[r²SCAN+rVV10] tetragonal ZnIn8Al6SiP16(102) slab (P-4): surface energy = 1.18 J/m^2
[r2SCAN meta-GGA] trigonal RhZr2Te6(0001) slab (P-3m1): WF = 4.90 eV
[r²SCAN+rVV10] hexagonal CsNb3O6 (P-62m): ΔE_f = -2.63 eV/atom
[HSE06 hybrid DFT] rhombohedral ordered GeTe0.5Se0.5 (R3m): calculated minimum direct band gap = 1.01 eV, calculated E_g (with SOC) = 0.63 eV
[HSE06 hybrid DFT] orthorhombic ScGaO3 (Pna21): calculated minimum direct band gap = 5.37 eV
[r2SCAN meta-GGA] hexagonal Sc2TaC2Br (P-6m2): V/N = 14.5 Å³/atom
[DFT (PBEsol)] tetragonal LaTiN2(103) slab (P4/nmm) (remark: perhaps lowered by a distortion): surface energy = 1.26 J/m^2
[r2SCAN meta-GGA] monoclinic Sr3Al10Si2(101) slab (C2/m): surface energy = 0.72 J/m^2
[HSE06 hybrid DFT] sinoite (Si2ON2): calculated band-gap energy = 6.60 eV
[r2SCAN meta-GGA] CsSc4S6 (P21/m): net magnetic moment μ = 0.00 μB per atom
[r2SCAN meta-GGA] Hf3Hg2N2 (R-3m): V/N = 15.8 Å³/atom
[a learned potential, on a structure that the potential relaxed and DFT didn't] tetragonal Ba3Sr2Sc4WO13 (P4/mmm): V_MLIP (MLIP-relaxed geometry, not DFT-relaxed) = 14.27 Å³/atom, MLFF formation energy E_form of the MLFF-optimised structure without DFT re-optimisation = -3.334 eV/atom, machine-learned force field energy above the hull of competing phases (MLFF-optimised geometry, not optimised by DFT) = 105 meV/atom
[r²SCAN+rVV10] tetragonal Ag2ScInS4 (I-4): D_calc = 4.35 g cm⁻³, formation energy ΔE_cp relative to the most competing phases = 90 meV/atom, cohesive energy of the solid = 4.08 eV/atom
[r2SCAN meta-GGA] Ag2CuReO4Te (P212121): net magnetic moment μ = 0.00 μB per atom
[PET-MAD] cubic NiSi2 (Fm-3m), temperature: 1200: maximum minus minimum axial CTE (300–1200 K, uMLIP MD) = 0.0 10⁻⁶/K
[r²SCAN+D4] monoclinic YCuI4 (C2/m): G-modulus = 8 GPa, Young's modulus = 21 GPa